The reaction OH* + BuPO3H2 → O2P(OH)Bu* + H2O (BuPO3H2 = butylphosphonic acid) on methylated amorphous SiO2 (a model of SiOCH), with 2.8 Si-CH3 and 1.4 OH per nm² (1.45 nm² cell, gas at 10 Pa) was studied in transition-state theory on HSE06-D3(BJ)//r²SCAN+rVV10 (remark: r2SCAN+rVV10 missed its lab check on sticking probabilities; one patch of a glass that a learned potential made; the slab may have a lower form), where its Arrhenius activation energy referenced to the adsorbed state at 250 °C equals 0.86 eV, its log10 of the forward rate constant from the adsorbed state (s⁻¹) at 250 °C equals 3.5, its log10 of the backward rate constant (s⁻¹) at 250 °C equals 7.4 and its log10 of the reaction probability at 250 °C equals -3.9.
Within LAK on r²SCAN geometries, an O atom (bonded to 2 Ga and 2 Zn; 3.96 Å from the defect) at an O vacancy holding one H (charge -1; as H on metal; the missing O was bonded to 2 In, 1 Ga and 1 Zn; nearest metals In at 1.9 Å, Ga at 1.9 Å, Zn at 2.0 Å, In at 2.7 Å and Ga at 3.6 Å) in melt-quenched amorphous InGaZnO4 (quench rate 270 K/ps) (remark: such values missed their lab check; a learned potential made the glass; it may ionize in a larger cell; metals trap two of the electrons, and in HSE06 such forms are almost never as stable as charge +1) is found to have a ¹⁷O quadrupole coupling C_Q (eQV_zz/h) of 2.76 MHz.